Mn4AlGeC2 (P-6m2) by r2SCAN+rVV10 → surface energy for the energetically favored orientation and termination 1.40 J m⁻², work function of the most stable termination of the lowest-energy surface 5.09 eV
Zr3Ga3Al (C2/m) by r2SCAN+rVV10 → surface energy for the energetically favored orientation and termination 1.70 J m⁻², work function of the most stable termination of the lowest-energy surface 4.69 eV
monoclinic Ta₅HfC₆ (No. 12) by r2SCAN → surface energy for the energetically favored orientation and termination 1.77 J m⁻², work function of the most stable termination of the lowest-energy surface 3.43 eV
hexagonal scandium monotelluride (No. 194) by r2SCAN → surface energy for the energetically favored orientation and termination 0.45 J m⁻², work function of the most stable termination of the lowest-energy surface 4.20 eV
tetragonal MnLaSi (No. 129) by r2SCAN → surface energy for the energetically favored orientation and termination 0.62 J m⁻², work function of the most stable termination of the lowest-energy surface 2.40 eV
InSb2Te4 (R-3m) by r2SCAN+rVV10 → surface energy for the energetically favored orientation and termination 0.17 J m⁻², work function of the most stable termination of the lowest-energy surface 4.67 eV
monoclinic Ga₃NiSc₂ (No. 8) by r2SCAN → surface energy for the energetically favored orientation and termination 1.43 J m⁻²
Zr4O (R-3) by r2SCAN → surface energy for the energetically favored orientation and termination 1.64 J m⁻², work function of the most stable termination of the lowest-energy surface 3.77 eV
monoclinic Sc₅GeS₅ (No. 12) by r2SCAN → surface energy for the energetically favored orientation and termination 0.62 J m⁻², work function of the most stable termination of the lowest-energy surface 3.74 eV
orthorhombic Al₃InNb₁₂ (No. 47) by r2SCAN → surface energy for the energetically favored orientation and termination 1.37 J m⁻², work function of the most stable termination of the lowest-energy surface 4.39 eV
orthorhombic Pt₄Ge (No. 65) by r2SCAN → surface energy for the energetically favored orientation and termination 1.09 J m⁻², work function of the most stable termination of the lowest-energy surface 4.62 eV
hexagonal Au₅Sr (No. 191) by r2SCAN → surface energy for the energetically favored orientation and termination 0.73 J m⁻², work function of the most stable termination of the lowest-energy surface 4.16 eV
Ti2MoIn (P4/mmm) by r2SCAN → surface energy for the energetically favored orientation and termination 1.20 J m⁻², work function of the most stable termination of the lowest-energy surface 3.96 eV
trigonal ZnIrTi (No. 164) by r2SCAN → surface energy for the energetically favored orientation and termination 1.35 J m⁻², work function of the most stable termination of the lowest-energy surface 4.60 eV
tetragonal AlPt₇Ca₂As₃ (No. 119) by r2SCAN → surface energy for the energetically favored orientation and termination 1.04 J m⁻², work function of the most stable termination of the lowest-energy surface 4.60 eV
orthorhombic Y₃Sb₂Te (No. 71) by r2SCAN+rVV10 → surface energy for the energetically favored orientation and termination 0.70 J m⁻², work function of the most stable termination of the lowest-energy surface 3.25 eV
monoclinic SnIr₂La₂ (No. 15) by r2SCAN+rVV10 → surface energy for the energetically favored orientation and termination 0.89 J m⁻², work function of the most stable termination of the lowest-energy surface 2.51 eV
rhombohedral Sn₂Ni₂ZrSc (No. 160) by r2SCAN → surface energy for the energetically favored orientation and termination 1.26 J m⁻², work function of the most stable termination of the lowest-energy surface 4.17 eV
cubic AlTi₃O (No. 221) by r2SCAN → surface energy for the energetically favored orientation and termination 1.34 J m⁻², work function of the most stable termination of the lowest-energy surface 2.96 eV
monoclinic Zr₈ON₂ (No. 12) by r2SCAN → surface energy for the energetically favored orientation and termination 1.57 J m⁻², work function of the most stable termination of the lowest-energy surface 3.53 eV
cubic In₂La₆O (No. 225) by r2SCAN → surface energy for the energetically favored orientation and termination 0.75 J m⁻², work function of the most stable termination of the lowest-energy surface 3.11 eV
hexagonal ZnSc₂N (No. 194) by r2SCAN → surface energy for the energetically favored orientation and termination 1.64 J m⁻²
orthorhombic Pt₄Sc₅Si₆ (No. 71) by r2SCAN → surface energy for the energetically favored orientation and termination 1.39 J m⁻², work function of the most stable termination of the lowest-energy surface 4.04 eV
gamma′-NiFe₃N by r2SCAN+rVV10 → surface energy for the energetically favored orientation and termination 1.25 J m⁻², work function of the most stable termination of the lowest-energy surface 4.32 eV
C36 Ni₂Mg by r2SCAN → surface energy for the energetically favored orientation and termination 1.40 J m⁻², work function of the most stable termination of the lowest-energy surface 3.69 eV
La2InO2 (I4/mmm) by r2SCAN+rVV10 → surface energy for the energetically favored orientation and termination 0.74 J m⁻²
rhombohedral GaRu₃Sc₄ (No. 166) by r2SCAN → surface energy for the energetically favored orientation and termination 1.35 J m⁻²
cubic Sn₄Pt₃U₃ (No. 220) by r2SCAN → surface energy for the energetically favored orientation and termination 0.89 J m⁻², work function of the most stable termination of the lowest-energy surface 4.34 eV
cubic GaIrTi₆ (No. 200) by PBEsol → surface energy for the energetically favored orientation and termination 2.03 J m⁻²
orthorhombic RuSc₃C₄ (No. 71) by r2SCAN → surface energy for the energetically favored orientation and termination 1.89 J m⁻², work function of the most stable termination of the lowest-energy surface 2.16 eV
TiPtSi (Pnma) by r2SCAN → surface energy for the energetically favored orientation and termination 1.89 J m⁻², work function of the most stable termination of the lowest-energy surface 4.63 eV
triclinic Zr₁₅N₁₆ (No. 2) by r2SCAN → surface energy for the energetically favored orientation and termination 1.47 J m⁻²